First-principles data

InGaS$_2$ (R3m, no. 160), isolated sheet, 1 layer by DFT (LDA) (remark: doubtful) => electron affinity 4.8 eV
dhcp copper, (0001)-oriented surface, 6.2 Å film by MS2 (remark: doubtful: it includes the strain energy of another functional's geometry) => surface energy 1.7 J/m2; vs measured: Cu (fcc, Fm-3m): mean surface energy 1.75 J/m²
zinc-blende SiGe (F$\bar{4}$3m, no. 216), (110)-oriented surface, 6.0 Å film, hydrogen-capped by DFT (PBE) => electron affinity 3.2 eV
cobalt monoboride (Pnma, no. 62) by PET-OMat-S (machine-learned potential) => formation energy -0.4 eV/atom
SnGeO$_4$ (P2$_1$/c, no. 14) by rigid-ion Morse (force field) => volume 11 Å³/atom
Ni$_2$Au$_3$Al$_3$ (P4mm, no. 99), (110)-oriented surface, 6.9 Å film by PET-OMat-S (machine-learned potential) => surface energy 0.8 J/m2
Pt (Fm-3m), (001) surface, 13.9 Å film by MEAM (force field) => surface energy 2.3 J/m2; vs measured: Pt (Fm-3m): mean surface energy 2.28 J/m² (solid at melting point)
Sc$_7$AlN$_8$ (Cmmm, no. 65), $\mathrm{Mg_{Sc}}$ defect (site 3 of 3), 1 in 14 by DFT (LDA) => lattice constant a 6.210 Å, lattice constant b 17.57 Å, lattice constant c 3.102 Å, mean distance from the doped site to its 6 nearest neighbours 2.264 Å, change in volume per atom -0.243 %
MgCdZn2O4 (Amm2) by DFT (PBEsol) => lattice constant a 3.316 Å, lattice constant b 7.836 Å, lattice constant c 8.250 Å, density 5.136 g/cm³, mean distance to the nearest neighbour 1.986 Å, shortest distance between two atoms 1.962 Å
Si$_4$Ge$_3$C (P$\bar{4}$3m, no. 215) by DFT (PBEsol) => formation energy 0.2 eV/atom
bismuth selenide, $\mathrm{Cl_{Se}}$ defect (6-fold site) in a sheet, under +1% of biaxial strain in its plane, 8.33% Cl by DFT (PBEsol) (remark: doubtful: the moment doesn't fit the electron count, so bands are partly filled on this k-mesh) => net spin moment of the cell 0.550 μB, largest spin moment on one atom 0.024 μB
bcc iron, (001)-oriented surface, 5.7 Å film by DFT (PBE) => net magnetic moment 2.8 μB/atom
Sb$_2$AsS$_2$ (C2/m, no. 12) by DFT (r2SCAN) => lattice constant a 11.09 Å, lattice constant b 3.956 Å, lattice constant c 12.78 Å
zinc oxide, (100) surface slab, about 11 Å thick by DFT (r2SCAN) => ionization energy 5.7 eV
Zn$_6$SeTe$_5$ (P3m1, no. 156), $\mathrm{V_{Te}}^{×}$ defect (site 4 of 5), 36-atom cell, from the pure elements by DFT (PBEsol) => formation energy 3.1 eV
In2AlP3 (P3m1) by DFT (PBEsol) => volume 24 Å³/atom